First-principles data

At the r2SCAN level, orthorhombic La2O6W (space group P2_12_12_1, no. 19) shows an electrons per atom (filled shells, La 5d) of 1.1, a band centre from the valence band top (filled shells, La 5d) of -2.49 eV, an electrons per atom (filled shells, La 4f) of 0.2, a band centre from the valence band top (filled shells, La 4f) of -1.44 eV, an electrons per atom (filled shells, W 5d) of 3.0 and a band centre from the valence band top (filled shells, W 5d) of -3.95 eV.
At the HSE06 level, monoclinic Br2Cs2I4Pu (space group C2/m, no. 12) shows a computed band gap of 1.5 eV.
At the HSE06 level, orthorhombic AsCrOSi (space group Pmc2_1, no. 26) shows a computed least direct gap of 0.26 eV.
According to r2SCAN+U, Mg2MnO3 (space group P-3m1) has a volume of 10 Å³ per atom.
At the r2SCAN+rVV10 level, NbOI2Br (space group C2) shows a shear modulus of 11.0 GPa, a Young's modulus of 27.1 GPa, a Poisson ratio of 0.24, a density of 4.94 g/cm³, a hydrostatic bulk modulus of 14.9 GPa and a universal anisotropy index of 1.9.
According to r2SCAN shifted to the HSE06 gap, monoclinic N3PaZr (space group C2/m, no. 12) has a refractive index at long wavelengths of 3.05, an electronic permittivity of 9.30, a refractive index at 589 nm of 3.33, a birefringence at long wavelengths of 0.223, a birefringence at 589 nm of 0.282 and an onset of direct absorption at 1 per μm of 2.67 eV.
According to r2SCAN + SOC, cubic Ba2O6PdTh (space group Fm-3m, no. 225) has a r2SCAN gap with the coupling of 2.13 eV.
According to r2SCAN, hexagonal AuGeSr (space group P-6m2, no. 187) has an elastic constant (C11) of 124 GPa, an elastic constant (C12) of 51.9 GPa, an elastic constant (C13) of 45.3 GPa, an elastic constant (C33) of 52.0 GPa and an elastic constant (C44) of 27.4 GPa.
At the r2SCAN level, cubic F6HgRb2 (space group Fm-3m, no. 225) shows a formation energy of -2.0 eV per atom.
According to r2SCAN, rhombohedral Ag3Mg4Zn (space group R-3m, no. 166) has an elastic constant (C11) of 128 GPa, an elastic constant (C12) of 45.1 GPa, an elastic constant (C13) of 28.2 GPa, an elastic constant (C33) of 145 GPa, an elastic constant (C44) of 26.9 GPa and an elastic constant (C14) of -21.6 GPa.
According to HSE06, V3S4 (space group C2/m) has a hole mass in the heaviest direction of 1.1 m_e, a hole density of states mass of 0.58 m_e and an effective density of valence states at 300 K of 1.1e+19 per cm³.
According to r2SCAN, tetragonal CuMgSc4 (space group P4/mmm, no. 123) has a plasma frequency of 3.02 eV, a rms Fermi velocity of 3.25 ×10⁵ m/s, a resistivity times mean free path of 18.9 ×10⁻¹⁶ Ω m², a lowest plasma frequency of 2.35 eV, a highest plasma frequency of 3.31 eV and a resistivity times mean free path along best axis of 16.4 ×10⁻¹⁶ Ω m².
According to r2SCAN, tetragonal C2PtU2 (space group I4/mmm, no. 139) (remark: metallic, and in good metals electrons carry most of the heat) has a bulk over shear modulus of 2.29, a longitudinal sound speed of 4.15 km/s, a transverse sound speed of 2.18 km/s, a mean sound speed of 2.44 km/s, a Debye temperature of 289 K and a minimum lattice thermal conductivity of 0.75 W/(m K).
At the r2SCAN level, trigonal Rh3Y2Zr (space group P-3m1, no. 164) shows a unscreened plasma energy of free electrons of 4.67 eV, a least unscreened plasma energy over polarisations of 4.52 eV, a lowest plasmon of 11.43 eV, a plasmonic quality −ε1/ε2 at 633 nm of 0.13, a sunlight absorbed by an opaque piece of 44 % and a daylight through a 10 nm film of 37 %.
At the r2SCAN level, tetragonal Au4InPd4 (space group I4/mmm, no. 139) shows a nearest neighbours (Pd–In) of 2.82 Å and a nearest neighbours (Pd–Au) of 2.83 Å.
At the r2SCAN+rVV10 level, triclinic C12H14MoO3Si (space group P-1, no. 2) shows an electron effective mass of 5.50 electron masses.